{"compound": "rhombohedral BTO", "system": "La substituting for Ba, 25% La", "experimental value": "undoped BaTiO3 (P4mm): band gap 3.4 eV", "method": "DFT (PBEsol)", "theoretical largest gap near EF [eV]": 2.097, "theoretical occupied-unoccupied gap [eV]": 0.000}
{"compound": "Si3C2Ge", "space_group": "#44", "method": "MACE-MPA-0 (machine-learned potential)", "lowest zone-center optical phonon frequency (negative if imaginary) [cm⁻¹]": 151.1}
{"compound": "Hf3ZrCN", "space_group": "Amm2", "method": "PET-OMat-S (machine-learned potential)", "VRH shear modulus G [GPa]": 98.12, "modulus of elasticity (Hill average) [GPa]": 247.9, "polycrystalline Poisson's ratio ν (Hill average)": 0.264, "speed of sound (longitudinal, polycrystalline) [km/s]": 5.220, "aggregate shear-wave velocity VS [km/s]": 2.958, "θD from elastic constants [K]": 387.7}
{"compound": "Zr2SnBaO6", "space_group": "#25", "system": "Bi substituting for Sn, 1 in 4", "method": "AM05", "theoretical largest gap near EF [eV]": 2.084, "theoretical occupied-unoccupied gap [eV]": 0.199}